First-principles data

optB88-vdW//r2SCAN+rVV10 predicts that the reaction HfCp(OMe)3 → Hf(C5H5)(OMe)2* + OMe* (HfCp(OMe)3 = (cyclopentadienyl)trimethoxohafnium) on amorphous Ta2O5 with 4.7 OH per nm² (1.27 nm² cell) (remark: r2SCAN+rVV10 missed its lab check on barriers; crowded by its periodic images; one patch of a glass that a learned potential made; the saddle may be that of another motion; the slab has a lower form) has a transition-state level, with the zero of energy at the separated reactants of -1.72 eV.
optB88-vdW//r2SCAN+rVV10 predicts that the reaction Ru(C6H6)(chd) → Ru(chd)* + C6H6* (Ru(C6H6)(chd) = (benzene)(1,3-cyclohexadiene)ruthenium) at a full inhibitor layer of butanethiol (bound by BuSH → C4H9S* + ½ H2; 5.6 per nm²) on bare (100) face of TiN (1.78 nm² cell) (remark: not checked against measurements; from a constrained structure, not a true saddle; the inhibitors move aside, over an unknown barrier; the reference layer relaxed to a lower form) has a transition-state level, with the zero of energy at the separated reactants of 5.86 eV and a ΔETS = ETS(with inhibitor) − ETS(without inhibitor), best site on each surface of 6.84 eV.
HSE06-D3(BJ)//r2SCAN+rVV10 gives the reaction [C4H9O3P]H* + HfCl4 → [C4H9O3P]HfCl3* + HCl at a full inhibitor layer of butylphosphonic acid (bound by BuPO3H2 + OH* → PC4H10O3* + H2O; 5.6 per nm²) on Cu2O(100) with 5.6 bridging OH/nm² (model of native copper oxide) (1.43 nm² cell) (remark: not checked against measurements; from a constrained structure, not a true saddle) a transition-state level, with the zero of energy at the separated reactants of 4.13 eV and a reaction barrier from the adsorbed state of 4.50 eV.
r2SCAN+rVV10 predicts that the reaction [C5H13O2Si]* + Mo(CO)6 → [C5H13O2Si]Mo(CO)5* + CO at a full inhibitor layer of trimethoxy(propyl)silane (bound by Si(nPr)(OMe)3 → SiC5H13O2* + CH2O* + ½ H2; 2.0 per nm²) on Mo (110), bare (1.54 nm² cell) (remark: not checked against measurements; the top may be a constrained point on the way into the layer) has a transition-state level, with the zero of energy at the separated reactants of 0.24 eV.
rev-vdW-DF2//r2SCAN+rVV10 predicts that the reaction Ru(tmm)(CO)3 → Ru(tmm)(CO)2* + CO (Ru(tmm)(CO)3 = tricarbonyl(trimethylenemethane)ruthenium) at a full inhibitor layer of ethanol (bound by EtOH + OH* → C2H5O* + H2O; 4.1 per nm²) on amorphous TiO2 with 4.1 OH per nm² (1.46 nm² cell) (remark: not checked against measurements; one patch of a glass that a learned potential made) has a transition-state level, with the zero of energy at the separated reactants of 1.52 eV, a reaction barrier from the adsorbed state of 2.12 eV, a ΔETS = ETS(with inhibitor) − ETS(without inhibitor), best site on each surface of 0.46 eV, a reaction energy with the products still adsorbed, referenced to the separated reactants of 0.84 eV and a reaction energy between isolated reactants and isolated products of 1.00 eV.
optB88-vdW//r2SCAN+rVV10 predicts that the reaction RuO4 → RuO4* (between the inhibitors) at a full inhibitor layer of butylphosphonic acid (bound by BuPO3H2 → PC4H10O3* + ½ H2; 5.7 per nm²), less one molecule per cell, on Ru (0001), bare (1.57 nm² cell) (remark: not checked against measurements; other bonds change too; the reference layer relaxed to a lower form; the top may be a constrained point on the way into the layer) has a transition-state level, with the zero of energy at the separated reactants of -1.22 eV.
optB88-vdW//r2SCAN+rVV10 gives the reaction O-H* + Ru(C6H6)(chd) → O-Ru(C6H6)(chd·H)* (Ru(C6H6)(chd) = (benzene)(1,3-cyclohexadiene)ruthenium) at a full inhibitor layer of acetic acid (bound by AcOH + OH* → C2H3O2* + H2O; 3.4 per nm²), less one molecule per cell, on amorphous SiO2 with 4.1 OH per nm² (1.45 nm² cell) (remark: not checked against measurements; a spectator ligand has slipped on or left its metal; an unconfirmed saddle; one patch of a glass that a learned potential made; the slab has a lower form) a transition-state level, with the zero of energy at the separated reactants of 0.51 eV, a reaction barrier from the adsorbed state of 1.44 eV and a ΔETS = ETS(with inhibitor) − ETS(without inhibitor), best site on each surface of 1.04 eV.
HSE06-D3(BJ)//r2SCAN+rVV10 gives the reaction O-[C4H12NSi]* + Hf(NMe2)4 → O-Hf(NMe2)3* + [C4H12NSi]NMe2 (Hf(NMe2)4 = tetrakis(dimethylamido)hafnium) at a full inhibitor layer of bis(dimethylamino)dimethylsilane (bound by SiMe2(NMe2)2 + H* → SiC4H12N* + C2H7N; 1.7 per nm²), less one molecule per cell, on non-crystalline HfO2 with 6.7 surface OH groups per square nanometer (1.19 nm² cell) (remark: not checked against measurements; from a constrained structure, not a true saddle; one patch of a glass that a learned potential made) a transition-state level, with the zero of energy at the separated reactants of -0.32 eV and a reaction barrier from the adsorbed state of 1.40 eV.